{"formula": "RbFeS2", "sg": "Immm", "xc": "r²SCAN+rVV10", "maximum local spin magnetic moment μ_spin within a sphere [μ_B]": 3.21, "observed": "RbFeS2 (C2/c): ordered moment 1.83 μB (for Fe, moment slightly tilted from chain axis)"}
{"formula": "Zr4SnC2As", "sg": "P-6m2", "xc": "DFT (r2SCAN)", "Fermi-level DOS including spin-orbit effects [per eV per atom]": 0.25}